Computed values

Q: What does r2SCAN+rVV10 give for trigonal VSnSe4 (P-3m1) (with the lattice vectors of TaSnSe4)?
A: The density of states within about 0.2 eV of the Fermi level is 0.433 states/eV per atom, the spin polarisation near the Fermi level is 70.59 % and the largest spin moment on one atom is 1.474 μB.

Task: estimate the DFT-PBE result for tetragonal La2FeAlO6 (P4/mmm).
Answer: density of states within about 0.2 eV of the Fermi level 0.258 states/eV per atom and spin polarisation near the Fermi level -57.65 %

Q: What does DFT-r2SCAN give for B2 MnNi (Pm-3m) (on the lattice of MnZn)?
A: The density of states within about 0.2 eV of the Fermi level is 0.348 states/eV per atom, the mean Fermi velocity is 6.242 10⁵ m/s, the spin polarisation near the Fermi level is -6.45 % and the largest spin moment on one atom is 3.981 μB.

Task: estimate the revPBE result for hexagonal ZrN (P63/mmc) (biaxial ε∥ = +3%, (0001) plane).
Answer: density of states within about 0.2 eV of the Fermi level 0.248 states/eV per atom

Task: estimate the LDA (VWN) result for monoclinic NiSbTe4 (P2/m) (biaxial ε∥ = +0.8%, (010) plane).
Answer: density of states within about 0.2 eV of the Fermi level 0.594 states/eV per atom

Task: estimate the DFT-r2SCAN result for 1T-TiSe2.
Answer: density of states within about 0.2 eV of the Fermi level 0.244 states/eV per atom and mean Fermi velocity 3.919 10⁵ m/s

Q: What does revTPSS give for Ta2NbN3 (P-6) (-2% biaxial strain in the (10-10) plane) (remark: doubtful: the average over energy may be far from the value at the Fermi level itself, and can even change the other way)?
A: The density of states within about 0.2 eV of the Fermi level is 0.102 states/eV per atom.

Q: What does DFT (LDA) give for monoclinic MnFe3 (C2/m) (uniaxial strain ∥ [100]: +1.5%, transverse dimensions constant)?
A: The density of states within about 0.2 eV of the Fermi level is 1.663 states/eV per atom, the mean Fermi velocity is 2.911 10⁵ m/s, the energy relative to the unstrained cell is 4.475 meV/atom and the uniaxial stress, positive in tension is 9.579 GPa.

Q: What does DFT (LDA) give for trigonal Co2Pd2SiGe (P3m1) ([0001] axis strained uniaxially by -1.5%)?
A: The density of states within about 0.2 eV of the Fermi level is 0.664 states/eV per atom.

Q: What does r2SCAN+rVV10 give for tetragonal Au3Se2 (P-421m)?
A: The density of states within about 0.2 eV of the Fermi level is 0.707 states/eV per atom.

Q: What does DFT (LDA) give for hexagonal SiGe (P63/mmc)?
A: The density of states within about 0.2 eV of the Fermi level is 0.355 states/eV per atom, the shear modulus (Hill average) is 32.19 GPa, the Young's modulus (Hill average) is 85.68 GPa, the energy relative to the Pmma structure is 336.6 meV/atom, the Poisson's ratio (Hill average) is 0.331 and the longitudinal speed of sound in a polycrystal is 5.122 km/s.

Q: What does DFT-PBE give for tetragonal TiWRu2 (P4/mmm)?
A: The density of states within about 0.2 eV of the Fermi level is 0.684 states/eV per atom and the mean Fermi velocity is 4.761 10⁵ m/s.

Task: estimate the DFT-PBEsol result for FeCoPdCu (Pmmm).
Answer: density of states within about 0.2 eV of the Fermi level 0.830 states/eV per atom, mean Fermi velocity 2.864 10⁵ m/s, spin polarisation near the Fermi level -62.08 % and largest spin moment on one atom 2.916 μB

Task: estimate the DFT-PBE result for cubic Ru3Pt (Pm-3m) (with the lattice vectors of Fe3Pt).
Answer: density of states within about 0.2 eV of the Fermi level 0.841 states/eV per atom and mean Fermi velocity 7.080 10⁵ m/s

Q: What does SCAN give for tetragonal BaCaRu2O6 (I-42m)?
A: The density of states within about 0.2 eV of the Fermi level is 1.056 states/eV per atom and the largest spin moment on one atom is 0.000 μB.

Task: estimate the DFT-PBE result for tetragonal Cs2AuBiI6 (P4/mmm) (remark: doubtful).
Answer: density of states within about 0.2 eV of the Fermi level 0.140 states/eV per atom

Task: estimate the r2SCAN+rVV10 result for orthorhombic Zr2TaNbN4 (Pmm2).
Answer: density of states within about 0.2 eV of the Fermi level 0.308 states/eV per atom

Q: What does DFT (LDA) give for rhombohedral SnSiGe2 (R3m)?
A: The density of states within about 0.2 eV of the Fermi level is 0.069 states/eV per atom.

Q: What does SCAN give for tetragonal TaNiGa2 (I4/mmm)?
A: The density of states within about 0.2 eV of the Fermi level is 1.113 states/eV per atom and the mean Fermi velocity is 2.326 10⁵ m/s.

Task: estimate the DFT-r2SCAN result for CdCuO2 (P-4m2).
Answer: density of states within about 0.2 eV of the Fermi level 0.236 states/eV per atom and mean Fermi velocity 4.934 10⁵ m/s

Task: estimate the DFT-PBEsol result for trigonal CoSi2 (P-3m1) (with the lattice vectors of CoGe2).
Answer: density of states within about 0.2 eV of the Fermi level 0.653 states/eV per atom and largest spin moment on one atom 0.000 μB

Task: estimate the DFT-PBEsol result for rhombohedral GaBAs2 (R3m) (with the lattice vectors of GaBP2) (remark: doubtful).
Answer: density of states within about 0.2 eV of the Fermi level 0.048 states/eV per atom

Q: What does DFT-PBE give for rhombohedral CoNiO2 (R-3m) (biaxial ε∥ = +1.2%, (11-20) plane)?
A: The density of states within about 0.2 eV of the Fermi level is 0.661 states/eV per atom, the mean Fermi velocity is 1.256 10⁵ m/s, the spin polarisation near the Fermi level is -99.90 %, the largest spin moment on one atom is 2.381 μB, the energy relative to the unstrained cell is 1.977 meV/atom and the mean in-plane stress, positive in tension is 3.084 GPa.

Task: estimate the DFT-PBE result for cubic Fe7Ni (Im-3m) ([110] axis strained uniaxially by -1.5%).
Answer: density of states within about 0.2 eV of the Fermi level 0.996 states/eV per atom, spin polarisation near the Fermi level -22.02 %, largest spin moment on one atom 2.526 μB, energy relative to the unstrained cell 1.641 meV/atom and uniaxial stress, positive in tension -2.963 GPa

Task: estimate the SCAN result for cubic ScHfIr4 (F-43m).
Answer: density of states within about 0.2 eV of the Fermi level 0.610 states/eV per atom

Q: What does DFT (LDA) give for TiS2 (P-3m1) (-3% biaxial strain in the (0001) plane)?
A: The density of states within about 0.2 eV of the Fermi level is 0.252 states/eV per atom, the mean Fermi velocity is 4.731 10⁵ m/s, the energy relative to the unstrained cell is 19.33 meV/atom and the mean in-plane stress, positive in tension is -6.115 GPa.

Task: estimate the DFT (LDA) result for orthorhombic Y2AlSi2 (Immm) ([010] axis strained uniaxially by +3%).
Answer: density of states within about 0.2 eV of the Fermi level 0.490 states/eV per atom

Task: estimate the DFT (LDA) result for trigonal Mn2Sb2O5 (P-3m1) (remark: doubtful).
Answer: density of states within about 0.2 eV of the Fermi level 0.112 states/eV per atom and spin polarisation near the Fermi level 73.83 %

Task: estimate the DFT (LDA) result for LaRhSn (P-62m).
Answer: density of states within about 0.2 eV of the Fermi level 0.693 states/eV per atom

Q: What does DFT-PBEsol give for hcp Zn (P63/mmc) (+2% uniaxial strain along [0001])?
A: The density of states within about 0.2 eV of the Fermi level is 0.188 states/eV per atom and the uniaxial stress, positive in tension is 2.890 GPa.

Q: What does DFT-PBE give for TiN (with the lattice vectors of ZrN)?
A: The density of states within about 0.2 eV of the Fermi level is 0.612 states/eV per atom, the mean Fermi velocity is 5.279 10⁵ m/s, the shear modulus (Hill average) is 75.24 GPa, the Young's modulus (Hill average) is 171.9 GPa, the elastic constant C11 is 128.4 GPa and the elastic constant C12 is 55.82 GPa.
As measured, unstrained TiN (cubic, Fm-3m) has a shear modulus of 192 GPa and a Young's modulus of 370 GPa.

Task: estimate the PW91 result for AgAl (R-3m).
Answer: density of states within about 0.2 eV of the Fermi level 0.338 states/eV per atom and mean Fermi velocity 10.26 10⁵ m/s